Task: estimate the r²SCAN result for Fe2CuGa in P4/mmm.
Answer: interband ε_2 at 0.5 eV 43, interband ε_2 at 0.75 eV 33, interband ε_2 at 1 eV 28, interband ε_2 at 1.25 eV 24, interband ε_2 at 1.5 eV 19 and interband ε_2 at 2 eV 16

Task: estimate the r²SCAN result for rhombohedral YNiIr2Al4 in R-3m.
Answer: interband ε_2 at 0.5 eV 61, interband ε_2 at 0.75 eV 40, interband ε_2 at 1 eV 36, interband ε_2 at 1.25 eV 26, interband ε_2 at 1.5 eV 19 and interband ε_2 at 2 eV 14

Q: What does r²SCAN give for tetragonal Ba2Zn3Al4Ge in P-4m2?
A: The interband ε_2 at 3 eV is 16 and the interband ε_2 at 5 eV is 5.5.

Task: estimate the r²SCAN result for hexagonal Sc2AsSe in P63/mmc.
Answer: interband ε_2 at 3 eV 7.2 and interband ε_2 at 5 eV 9.7

Q: What does r²SCAN give for tetragonal MgIr4Zn2Ge in P4/mmm?
A: The interband ε_2 at 3 eV is 13 and the interband ε_2 at 5 eV is 7.3.

Q: What does r²SCAN give for monoclinic AgZn4Ga in C2/m?
A: The interband ε_2 at 3 eV is 10 and the interband ε_2 at 5 eV is 2.5.

Task: estimate the r2SCAN+rVV10 result for monoclinic Sr3Sc2Bi4 in C2/m.
Answer: interband ε_2 at 0.5 eV 4.3, interband ε_2 at 0.75 eV 4.1, interband ε_2 at 1 eV 3.7, interband ε_2 at 1.25 eV 8.6, interband ε_2 at 1.5 eV 8.6 and interband ε_2 at 2 eV 8.5

Task: estimate the r²SCAN result for cubic MgAuZn4 in F-43m.
Answer: interband ε_2 at 0.5 eV 23, interband ε_2 at 0.75 eV 19, interband ε_2 at 1 eV 34, interband ε_2 at 1.25 eV 43, interband ε_2 at 1.5 eV 48 and interband ε_2 at 2 eV 42

Task: estimate the r2SCAN+rVV10 result for trigonal Cs3Ag2SrBr9 in P-3m1.
Answer: interband ε_2 at 3 eV 0.05 and interband ε_2 at 5 eV 0.54

Q: What does r2SCAN+rVV10 give for monoclinic Nb2PtSe2S4 in C2/m?
A: The interband ε_2 at 0.5 eV is 8.2, the interband ε_2 at 0.75 eV is 6.2, the interband ε_2 at 1 eV is 3.8, the interband ε_2 at 1.25 eV is 3.2, the interband ε_2 at 1.5 eV is 4.8 and the interband ε_2 at 2 eV is 7.0.

Task: estimate the r²SCAN result for Hf6SnSb2 in P-62m.
Answer: interband ε_2 at 3 eV 8.5 and interband ε_2 at 5 eV 7.7

Q: What does r²SCAN give for orthorhombic Sr2AgIn5 in Cmcm?
A: The interband ε_2 at 3 eV is 14 and the interband ε_2 at 5 eV is 3.0.